We ran r2SCAN on the complex formed by an O atom occupying an As lattice site and an As vacancy defect in zinc-blende AlAs (remark: the host may rearrange around O_As–v_As(+2); O_As–v_As can rearrange into a lower defect) and found that its E_bind (positive = bound) for O(As)^{1+} + Vac(As)^{1+} → (O(As)–Vac(As))^{2+} is 0.25 eV.

When the complex formed by a Zn atom occupying a Ga lattice site and a Ga vacancy defect in wurtzite GaN [No. 186] is calculated with HSE06 (remark: Zn_Ga–v_Ga(-4) may not be converged; Zn_Ga–v_Ga can rearrange into a lower defect), the E_bind (positive = bound) for Zn(Ga)^{1-} + Vac(Ga)^{3-} → (Zn(Ga)–Vac(Ga))^{4-} is -1.45 eV.

We ran PBE0 on the complex formed by a F atom occupying an O lattice site and an Y atom occupying a Hf lattice site in monoclinic HfZrO4 [No. 7] (ordered arrangement of the alloy atoms) and found that its E_bind (positive = bound) for F(O)^{1+} + Y(Hf)^{0} → (F(O)–Y(Hf))^{1+} is 0.21 eV, its E_bind (positive = bound) for F(O)^{1+} + Y(Hf)^{1-} → (F(O)–Y(Hf))^{0} is 0.39 eV and its E_bind (positive = bound) for F(O)^{1-} + Y(Hf)^{1-} → (F(O)–Y(Hf))^{2-} is 0.27 eV.

We ran r2SCAN on Mg on Hf's site next to Ti on Hf's site in monoclinic HfO2 [P21/c] and found that its E_bind (positive = bound) for Mg(Hf)^{0} + Ti(Hf)^{0} → (Mg(Hf)–Ti(Hf))^{0} is 0.35 eV, its E_bind (positive = bound) for Mg(Hf)^{2-} + Ti(Hf)^{0} → (Mg(Hf)–Ti(Hf))^{2-} is 0.23 eV and its E_bind (positive = bound) for Mg(Hf)^{2-} + Ti(Hf)^{1-} → (Mg(Hf)–Ti(Hf))^{3-} is -0.35 eV.